With rMS-RPBEl, we obtain for Ru7Ga3 in C2/m a theoretical E_gap of 0.0 eV.
With HSE, we obtain for Bi1 Pt16 Sb1 in C2/m, monoclinic a theoretical E_gap of 0.0 eV.
With LDA, we obtain for V4Co4SiGe3 in P-43m a theoretical E_gap of 0.6 eV.
With HSE12+SOC, we obtain for VNb3C2N2 in P3m1 a theoretical E_gap of 0.0 eV.
With DD-RSH-CAM, we obtain for K2AuCuSe2 in C2/m (on the lattice of Rb2AuCuSe2) a theoretical E_gap of 3.1 eV.
Calculations on Ca1 Cu2 In1 in R3̄m, rhombohedral with WC yield a theoretical E_gap of 0.0 eV.
With HSE06+D3(BJ), we obtain for CH8N4O4Te in P-1 (+2% biaxial strain in the (100) plane) a theoretical E_gap of 4.5 eV.
Calculations on cubic double perovskite Sr₂AlNbO₆ ((001) in-plane biaxial strain of -3%) with LMBJ yield a theoretical E_gap of 3.9 eV.
With B3LYP, we obtain for Bi1 Na1 Rb2 in P6₃/mmc, hexagonal a theoretical E_gap of 0.8 eV.
Calculations on V₂GaC MAX phase (under uniaxial strain of -0.5% in the [11̄00] direction) with r²SCAN yield a theoretical E_gap of 0.0 eV.
With HSE, we obtain for Co1 Pd3 in P4/nmm, tetragonal a theoretical E_gap of 0.0 eV.
With r2SCAN+D3(BJ), we obtain for C₄H₄I₂ZnN₂ in Imma, orthorhombic a theoretical E_gap of 1.8 eV.
Calculations on Nb2MoO8 in Cmm2 with HSE yield a theoretical E_gap of 2.6 eV.
Calculations on Cu1 Ga1 O1 Se1 in P3m1, trigonal (5 GPa) with HSE03 yield a theoretical E_gap of 0.7 eV.
With LDA, we obtain for Ga4 Ir1 Pt1 Sr2 in Amm2, orthorhombic a theoretical E_gap of 0.0 eV.
With LDA, we obtain for SnTaMoS6 in P3m1 (at 1.5 GPa) a theoretical E_gap of 0.0 eV.